HfZr₇V₁₆O₅₆ [R3̄]; r2SCAN; volume: 17.7 Å³ per atom
LiLa₂Ni₄Ge₃ [P4̄m2], (104) slab; the study of adsorption in HSE06 (starting from r2SCAN's structures) (remark: on one of two sides that nearly tie); adsorption energy of H by HSE06: -0.95 eV; adsorption energy of CO by HSE06: -2.048 eV; adsorption energy of H less that of CO by HSE06: 1.09 eV
Cr₂Ir [Fd3̄m], (210) slab, no spin; r2SCAN; surface energy: 3.40 J/m²
TbTiP [P4/nmm]; r2SCAN; bulk modulus: 106 GPa
PbZn₁₂Si₅O₂₄ [P1]; r2SCANh; magnetic moment: 0.00 μB per atom
PrCuO2 [R-3m]; HSE06 (remark: 4f levels left out); calculated least direct gap: 3.84 eV; calculated band gap with spin-orbit coupling: 3.68 eV
Hg₈Cd₇MoTe₈Se₈ [P1]; r2SCAN+rVV10; largest atomic moment: 2.51 μB; magnetisation: 0.00 T; size of the spin polarisation at Fermi level: 0.00 %; lead of parallel spins over the best other order: -6 meV per magnetic atom
AgHgGaS₃ [Cm], neutral Ag vacancy defect (Vac_{Ag}); r2SCAN; change of the net moment by a vacancy: 0.00 μB
CaGa₂I₆ [R3]; HSE06; calculated least direct gap: 3.44 eV
CrB-type niobium monoboride, (111) slab; r2SCAN; work function: 4.16 eV; vs experimental value: NbB (Cmcm): work function = 3.61 eV (298 K)
Cu₂ZrSn [P6₃/mmc], interstitial Cl atom (Clᵢ); r2SCAN; volume that one added Cl atom takes up: 28.0 Å³; change of the cell's net moment with one Cl atom added: 0.00 μB
Ca₂AuZn₅ [Cmcm], (010) slab; r2SCAN; surface energy: 0.84 J/m²
chalcopyrite AgAlS2 [I-42d]; an optimally tuned hybrid (PBE-based); tuned share of exact exchange at short range: 32.2 %; spread of the Wannier function that it's tuned on: 2.08 Å²
ScWSi [P6̄2m], (213̄1) slab; LDA; surface energy: 2.41 J/m²
SrLa₃MgAlO₈ [Amm2]; r2SCAN; static dielectric constant: 33.8
Mg₂Pd₅Cu [Pbam]; r2SCAN; formation energy: -0.47 eV per atom
delta′-strontium metasilicate [P2₁/c], (102̄) slab; G0W0 from r2SCAN, with the vacuum from r2SCAN; ionisation energy by G0W0: 7.47 eV; electron affinity by G0W0: -0.38 eV
Ti4TaMo [C2/m], (11-2) surface; r2SCAN; surface energy: 2.14 J/m²
CsPrMnTe3 [Cmcm]; r2SCAN+rVV10 (remark: 4f moments left out); largest atomic moment: 4.29 μB; magnetisation: 0.00 T; lead of parallel spins over the best other order: -49 meV per magnetic atom
Pr₂Rh₅B₄ [Fmmm], (010) slab; RPBE (remark: on (010), next to B, Pr and Rh); barrier to splitting adsorbed N2 in RPBE: 1.32 eV; barrier to splitting gaseous N2 in RPBE: 0.55 eV; energy of N2's fragments side by side in RPBE: -1.21 eV; transition-state energy for splitting N2 in RPBE: 0.55 eV
Nb₄AlC₃ MAX phase; r2SCAN+rVV10; magnetic moment: 0.00 μB per atom
BeSiO₃ [P2₁]; HSE06; calculated least direct gap: 7.66 eV
Hg8Zn3CoSe12 [P1]; r2SCAN+rVV10; shear modulus: 17 GPa; Young's modulus: 47 GPa
Ba₆Al₂O₈(O₂) [I4/m], (112) slab; r2SCAN; surface energy: 0.58 J/m²